Calculated properties

formula; symmetry; system; method; remark; result
Na₂AuSn₃; P6₃/mmc; gap: HSE06; an index that was given by hand; with an index that was given by hand; "mask's difference in best focus between two pitches 16.6 nm; thickness for an optical density of 3 at 193 nm 52 nm; contrast of the mask's dense lines 92.5 %; film's refractive index n at 193 nm 0.68; film's extinction coefficient k at 193 nm 2.21"
CsHgTl; C2/m; gap: HSE06; an index that was given by hand; with an index that was given by hand; "mask's difference in best focus between two pitches 22.3 nm; thickness for an optical density of 3 at 193 nm 112 nm; contrast of the mask's dense lines 97.0 %; film's refractive index n at 193 nm 0.56; film's extinction coefficient k at 193 nm 1.03"
Ag₂SnTe₂Se; Cmc2₁; gap: HSE06; Meep, on r²SCAN with the gap of HSE06; -; "mask's difference in best focus between two pitches 6.4 nm; contrast of the mask's dense lines 96.0 %"
In6ReO12; R-3; gap: HSE06; Meep, on r²SCAN with the gap of HSE06; -; "mask's difference in best focus between two pitches 16.1 nm; contrast of the mask's dense lines 100 %"
MnCo₅Al₄; P4/mmm; gap: HSE06; Meep, on r²SCAN; -; "mask's difference in best focus between two pitches 5.6 nm; contrast of the mask's dense lines 97.0 %"
Zr3Ni4As4; Pm; gap: HSE06; Meep, on r²SCAN; -; "mask's difference in best focus between two pitches 5.7 nm; contrast of the mask's dense lines 96.3 %"
ZrAuGa; P6̄m2; gap: HSE06; Meep, on r²SCAN; -; "mask's difference in best focus between two pitches 8.3 nm; contrast of the mask's dense lines 93.0 %"
Th₃C₂O; Immm; gap: HSE06; Meep, on r²SCAN+rVV10; -; "mask's difference in best focus between two pitches 7.2 nm; contrast of the mask's dense lines 99.7 %"
Y5Sn3; P63/mcm; gap: HSE06; Meep, on r²SCAN; -; "mask's difference in best focus between two pitches 10.9 nm; contrast of the mask's dense lines 92.6 %"
TbCuAs2; P4/nmm; gap: HSE06; Meep, on PBEsol; -; "mask's difference in best focus between two pitches 6.5 nm; contrast of the mask's dense lines 94.1 %"
Y5Se7; C2/m; gap: HSE06; Meep, on PBEsol; -; "mask's difference in best focus between two pitches 6.2 nm; contrast of the mask's dense lines 94.8 %"
MnPd₇Ge₂; I4/mmm; gap: HSE06; an index that was given by hand; with an index that was given by hand; "mask's difference in best focus between two pitches 10.7 nm; thickness for an optical density of 3 at 193 nm 68 nm; contrast of the mask's dense lines 94.7 %; film's refractive index n at 193 nm 1.22; film's extinction coefficient k at 193 nm 1.64"
ZnRuO₄; P2/c; gap: HSE06; Meep, on r²SCAN with the gap of HSE06; -; "mask's difference in best focus between two pitches 9.6 nm; contrast of the mask's dense lines 100 %"
Ti4Co3; R-3; gap: HSE06; an index that was given by hand; with an index that was given by hand; "mask's difference in best focus between two pitches 13.9 nm; thickness for an optical density of 3 at 193 nm 40 nm; contrast of the mask's dense lines 91.2 %; film's refractive index n at 193 nm 0.96; film's extinction coefficient k at 193 nm 2.80"
cubic Laves phase GdCo₂; -; gap: HSE06; an index that was given by hand; with an index that was given by hand; "mask's difference in best focus between two pitches 11.1 nm; thickness for an optical density of 3 at 193 nm 65 nm; contrast of the mask's dense lines 94.5 %; film's refractive index n at 193 nm 1.20; film's extinction coefficient k at 193 nm 1.70"
Ho₂Re₂C₃; C2/m; gap: HSE06; Meep, on PBEsol; -; "mask's difference in best focus between two pitches 6.4 nm; contrast of the mask's dense lines 95.2 %"
Zn2Sn2Sb3As; C2; gap: HSE06; Meep, on r²SCAN with the gap of HSE06; -; "mask's difference in best focus between two pitches 12.9 nm; contrast of the mask's dense lines 92.3 %"
HfBi; Cmcm; gap: HSE06; Meep, on r²SCAN; -; "mask's difference in best focus between two pitches 9.9 nm; contrast of the mask's dense lines 91.6 %"
zircon gadolinium vanadate; -; gap: HSE06; Meep, on r²SCAN+U with the gap of HSE06; -; "mask's difference in best focus between two pitches 15.6 nm; contrast of the mask's dense lines 99.9 %"
Zr₃CBi; Cmcm; gap: HSE06; an index that was given by hand; with an index that was given by hand; "mask's difference in best focus between two pitches 12.2 nm; thickness for an optical density of 3 at 193 nm 47 nm; contrast of the mask's dense lines 91.7 %; film's refractive index n at 193 nm 1.14; film's extinction coefficient k at 193 nm 2.38"
B2 RuAl; Pm-3m; gap: HSE06; Meep, on r²SCAN; -; "mask's difference in best focus between two pitches 15.7 nm; contrast of the mask's dense lines 99.9 %"
Sc₄GeTe₃; Cmmm; gap: HSE06; Meep, on r²SCAN+rVV10; -; "mask's difference in best focus between two pitches 5.7 nm; contrast of the mask's dense lines 97.3 %"
AgNiPd₂O₆; C2/m; gap: own; Meep, on r²SCAN; -; "mask's difference in best focus between two pitches 10.0 nm; contrast of the mask's dense lines 95.4 %"
AgRhTe₄; P2₁/c; gap: HSE06; Meep, on r²SCAN; -; "mask's difference in best focus between two pitches 8.2 nm; contrast of the mask's dense lines 94.8 %"